Q: What does r²SCAN give for Re at the Σ7 (321)[-111] symmetric tilt grain boundary in bcc Mo (one solute atom per 0.93 nm²) (remark: this method missed its lab check)?
A: The segregation energy at the most stable site, relative to a substitutional site in bulk Mo (negative = favorable segregation) is -0.36 eV.